## thorium gold aluminum silicide (ThAu2AlSi) (P4/nmm, tetragonal)
r2SCAN meta-GGA results
magnetic moment: 0.00 μB per atom

## CsCl-type RhIn (Pm-3m)
DFT (PBEsol) results
magnetic moment: 0.00 μB per atom

## intermetallic Mn2Ni3Bi4 (P42/m, tetragonal)
r2SCAN meta-GGA results
magnetic moment: 0.95 μB per atom

## Ba6Mg2MnZrMo2O18 (I4/mmm, tetragonal)
r²SCAN+U results
magnetic moment: 0.00 μB per atom

## cesium aluminum titanium fluoride (CsAl2Ti2F15) (R-3c, rhombohedral)
r2SCAN meta-GGA results
magnetic moment: 0.00 μB per atom

## Sr2N (R-3m)
r2SCAN meta-GGA results
magnetic moment: 0.00 μB per atom

## IrSbPS4Br3 (P-1, triclinic)
r²SCAN+rVV10 results
magnetic moment: 0.00 μB per atom

## scandium zirconium nitride (ScZr5N4) (C2/m, monoclinic)
r2SCAN meta-GGA results
magnetic moment: 0.00 μB per atom